Simulation summary

formula, space group, system, method, result
LaAg3Al2, P6/mmm, -, WC, electronic density of states near the Fermi level (within about 0.4 eV) 0.579 states/eV per atom
Ba₈Ag₂AsP, "C2/m, No. 12", -, r2SCAN meta-GGA, electronic density of states near the Fermi level (within about 0.4 eV) 0.938 states/eV per atom; ΔE_mix vs. P2/m Ba₄AgP and P2/m Ba₄AgAs 0.203 meV atom⁻¹
U₂Ni₂Sn, "P4/mbm, No. 127", -, WC, electronic density of states near the Fermi level (within about 0.4 eV) 1.929 states/eV per atom; electron spin polarization in an energy window around EF 28.39 %; maximum local spin moment 0.643 μB
Ge₃Si₂C, "P3m1, No. 156", -, HSE06 hybrid DFT, electronic density of states near the Fermi level (within about 0.4 eV) 0.071 states/eV per atom
Pd3In, Pm-3m, -, BEEF-vdW, electronic density of states near the Fermi level (within about 0.4 eV) 0.794 states/eV per atom
Cu₂NiAg₃Al₂, "Pm, No. 6", -, r²SCAN+rVV10, electronic density of states near the Fermi level (within about 0.4 eV) 0.349 states/eV per atom
CsCl-type CoSi, Pm-3m, -, DFT-LDA, electronic density of states near the Fermi level (within about 0.4 eV) 0.812 states/eV per atom; electron spin polarization in an energy window around EF -12.52 %; maximum local spin moment 0.244 μB
Fe3Co4, I4/mmm, -, GGA-PBEsol, electronic density of states near the Fermi level (within about 0.4 eV) 0.811 states/eV per atom; electron spin polarization in an energy window around EF -57.41 %; maximum local spin moment 2.736 μB
Sc₆Zn₅Si, "Cmmm, No. 65", "neutral antisite Sc on the Zn sublattice (site 2 of 3), periodic cell with 36 atoms", GGA-PBEsol, electronic density of states near the Fermi level (within about 0.4 eV) 0.858 states/eV per atom
VMo2, I4/mmm, "neutral C interstitial, 27-atom cell", r2SCAN meta-GGA, electronic density of states near the Fermi level (within about 0.4 eV) 0.527 states/eV per atom
YTi₂Al₄, "I4/mmm, No. 139", "neutral Ti-site vacancy, periodic cell with 28 atoms", r²SCAN+rVV10, electronic density of states near the Fermi level (within about 0.4 eV) 0.830 states/eV per atom
TiWMn₄, "F4̄3m, No. 216", "Zr substitutional on Ti, sublattice concentration 1/4", mBEEF, electronic density of states near the Fermi level (within about 0.4 eV) 1.306 states/eV per atom
Cs₄TlBi₃, "Pmm2, No. 25", -, N12, electronic density of states near the Fermi level (within about 0.4 eV) 0.486 states/eV per atom
Zr₂CrIr₂CuAl₂, "P4̄m2, No. 115", "neutral antisite Cr on the Cu sublattice, periodic cell with 32 atoms", r2SCAN meta-GGA, electronic density of states near the Fermi level (within about 0.4 eV) 0.316 states/eV per atom; electron spin polarization in an energy window around EF 55.19 %; net spin magnetization integrated over the cell 16.98 μB; maximum local spin moment 3.485 μB
Sr3Mg3Ga8, C2/m, "Al substituting for Ga (5-fold site), 1 in 16", r2SCAN meta-GGA, electronic density of states near the Fermi level (within about 0.4 eV) 0.285 states/eV per atom
Fe₂CoPd, "P4/mmm, No. 123", "Rh substitutional on Co (14-fold site), x_Rh = 8.33%", GGA-PBEsol, electronic density of states near the Fermi level (within about 0.4 eV) 0.860 states/eV per atom; electron spin polarization in an energy window around EF -62.13 %; net spin magnetization integrated over the cell 91.47 μB; maximum local spin moment 3.005 μB